Simulation summary

- amorphous InGaZnO4 of low density (5.24 g/cm³), Zn atom (bonded to 4 O; 3.47 Å from the defect) at an O vacancy holding one H (charge -1; as H on metal; the missing O was bonded to 2 Ga and 2 Zn; nearest metals Ga at 1.8 Å, Zn at 2.5 Å, Ga at 2.9 Å, In at 3.3 Å and Zn at 3.5 Å): r²SCAN (remark: such values missed their lab check; a learned potential made the glass; it may ionize in a larger cell; metals trap two of the electrons, and in HSE06 such forms are almost never as stable as charge +1; includes a lasting rearrangement of the glass) C_Q(⁶⁷Zn) -32.6 MHz, asymmetry η$_{Q}$ of the quadrupole coupling tensor 0.68